With r²SCAN+U, we obtain for MnNbVO6 (P21/m) a formation energy per atom of -2.56 eV per atom. With r2SCAN, we obtain for CaPtZnSi2 (I-4m2, tetragonal) a formation energy per atom of -0.70 eV per atom. Calculations on TiNi14Cu (P4/mmm, tetragonal) with r2SCAN yield a formation energy per atom of -0.07 eV per atom. Calculations on Ho2Rh3Ge5 (Ibam, orthorhombic) with r2SCAN yield a formation energy per atom of -0.83 eV per atom. Calculations on PbMoP2O8 (C2/c, monoclinic) with r²SCAN+U yield a formation energy per atom of -2.28 eV per atom. With r²SCAN+rVV10, we obtain for CsYCuBr6 (P1, triclinic) a formation energy per atom of -1.53 eV per atom. Calculations on BaAgSnTe3 (P21/m, monoclinic) with r²SCAN+rVV10 yield a formation energy per atom of -0.79 eV per atom. Calculations on Nd5Ga3 (I4/mcm, tetragonal) with r2SCAN yield a formation energy per atom of -0.53 eV per atom. With r²SCAN+U+rVV10, we obtain for Rb2InTiI6 (P-1, triclinic) a formation energy per atom of -1.14 eV per atom. Calculations on lanthanum oxysulfate (C2/c, monoclinic) with r2SCAN yield a formation energy per atom of -2.96 eV per atom. With r²SCAN+U, we obtain for Ac3Zn2CoO9 (P-3m1, trigonal) a formation energy per atom of -2.57 eV per atom. With r2SCAN, we obtain for AuGe (Fddd, orthorhombic) a formation energy per atom of 0.14 eV per atom. Calculations on ZrCo2Ga3 (P6/mmm) with r2SCAN yield a formation energy per atom of -0.33 eV per atom. Calculations on C17H11MnN5S2 (C2/c, monoclinic) with r²SCAN+rVV10 yield a formation energy per atom of -0.01 eV per atom. With r2SCAN, we obtain for HfCuAl2 (Cmcm, orthorhombic) a formation energy per atom of -0.38 eV per atom. With r2SCAN, we obtain for FeV3S6 (R-3, rhombohedral) a formation energy per atom of -1.02 eV per atom.